Task: estimate the r2SCAN+SOC result for the (112̄0) surface plane of In₂Mg₂Sr₂Ba (R3̄m) (7.8 Å slab).
Answer: work function Φ 2.98 eV

Q: What does r2SCAN give for the (100) surface plane of Bi₂Y₂Ba₂S (I4/mmm) (7.7 Å slab)?
A: The work function Φ is 2.73 eV.